{"formula": "Ta10AgAu", "sg": "C2/m, #12", "xc": "LAK", "density of states within about 0.4 eV of the Fermi level [states/eV per atom]": 0.882}
{"formula": "trigonal BaSi2", "case": "under 4 GPa", "xc": "MS2", "mean Fermi velocity [10⁵ m/s]": 5.858}
{"formula": "V2CSn MAX phase", "sg": "P63/mmc", "xc": "hybrid DFT (HSE06)", "remark": "without LO-TO splitting", "highest zone-center phonon [cm-1]": 696}
{"formula": "SrYCuS3", "sg": "Cmcm", "xc": "rVV10", "calculated smallest direct gap [eV]": 1.462}
{"formula": "B2NP", "sg": "P3m1, #156", "case": "biaxial ε_∥ = +3%, (11-20) plane", "xc": "GFN1-xTB (tight binding)", "energy relative to the unstrained cell [meV/atom]": 26.44, "mean in-plane stress, positive in tension [GPa]": 14.77}
{"formula": "TiMoCAs", "sg": "P-6m2, #187", "case": "lattice parameters set to TiNbCAs values", "xc": "DFT (r2SCAN)", "resistivity from phonons at 300 K (in the basal plane) [μΩ cm]": 88.43, "resistivity from phonons at 300 K (along c) [μΩ cm]": 68.28, "electron-phonon coupling constant λ": 0.873, "electrons' mean free path at 300 K [nm]": 2.360}
{"formula": "YPt3P", "sg": "I4mm, #107", "xc": "DFT-PBEsol", "volume [Å³/atom]": 17.0}
{"formula": "Ta2NiAl3", "sg": "R-3m", "xc": "DFT-PBEsol", "lowest optical phonon at the zone centre (negative if imaginary) [cm⁻¹]": 123.5}
{"formula": "rutile (TiO2)", "case": "[110], [001] shear strain component = +5.4%", "xc": "DFT (r2SCAN)", "remark": "without LO-TO splitting", "highest zone-center phonon [cm-1]": 813, "expt.": "unstrained TiO2 (rutile, P42/mnm): highest zone-centre phonon = 826 cm⁻¹ (single crystal, B2g mode)"}
{"formula": "CsNaLiF3", "sg": "I4mm, #107", "xc": "r2SCAN+D3(BJ)-ATM", "remark": "doubtful: the cell and its end members may not have kept one structure", "energy of mixing from CsNa2F3 and CsLi2F3 in the Immm structure [meV/atom]": 9.26}
{"formula": "LaAg5F8", "sg": "I-4m2", "xc": "DFT (r2SCAN)", "formation energy [eV/atom]": -2.08}
{"formula": "SrAl2S4", "sg": "I422, #97", "case": "(110)-plane biaxial strain: +1.6%, cell clamped out of plane", "xc": "PET-OMat-S (machine-learned potential)", "remark": "without LO-TO splitting", "highest zone-center phonon [cm-1]": 486}
{"formula": "ZrNi6Al", "sg": "P4/mmm", "case": "+1.5% biaxial strain in the (110) plane", "xc": "DFT (r2SCAN)", "strain normal to the (110) plane [%]": -1.147}
{"formula": "MoZr2TiN4", "sg": "Pmm2, #25", "xc": "DFT (r2SCAN)", "density [g/cm³]": 7.250, "mean distance to the nearest neighbour [Å]": 2.178, "lattice constant a [Å]": 3.129, "lattice constant b [Å]": 4.464, "lattice constant c [Å]": 6.269, "mean distance from the Mo site to its 6 nearest neighbours [Å]": 2.224}
{"formula": "SrGaAlS4", "sg": "P4/nbm, #125", "xc": "PET-OMAD-S (machine-learned potential)", "volume [Å³/atom]": 22.9}
{"formula": "MoPt2Au2", "sg": "P-3m1, #164", "case": "-1% [1-100] uniaxial strain", "xc": "MACE-MPA-0 (machine-learned potential)", "remark": "without LO-TO splitting", "highest zone-center phonon [cm-1]": 165}
{"formula": "Na2TlNbO4", "sg": "I-42m", "case": "-3% biaxial strain in the (001) plane", "xc": "DFT (r2SCAN)", "strain normal to the (001) plane [%]": 6.639}
{"formula": "Cd5HgSe3Te3", "sg": "P3m1, #156", "xc": "PET-MAD-S 1.6+D3(BJ) (machine-learned potential)", "elastic constant C44 [GPa]": 7.01, "Poisson's ratio (Hill average)": 0.391, "longitudinal speed of sound in a polycrystal [km/s]": 3.067, "transverse speed of sound in a polycrystal [km/s]": 1.298, "elastic Debye temperature [K]": 138.3}
{"formula": "V4CuRe3As4", "sg": "I4mm", "xc": "DFT (r2SCAN)", "volume [Å³/atom]": 14.4}
{"formula": "La3Ga", "sg": "I4/mmm, #139", "xc": "AM05", "calculated band gap [eV]": 0.00, "expt.": "La3Ga (Cu3Au type, Pm-3m): band gap = 0 eV (a metal, no gap)"}
{"formula": "CaAu2Sn2", "sg": "I4/mmm, #139", "xc": "OFR2", "density of states within about 0.2 eV of the Fermi level [states/eV per atom]": 0.331}
{"formula": "hexagonal ZrO", "sg": "P-62m, #189", "xc": "DFT (LDA)", "density of states within about 0.4 eV of the Fermi level [states/eV per atom]": 0.119}
{"formula": "L10 PtMn", "case": "(110)-plane biaxial strain: +2.25%, cell clamped out of plane", "xc": "SCAN", "magnetic moment [μB/atom]": 0.00}
{"formula": "Fr2CsK3Cl6", "sg": "C2/m, #12", "xc": "hybrid DFT (HSE06)", "calculated band gap [eV]": 5.91}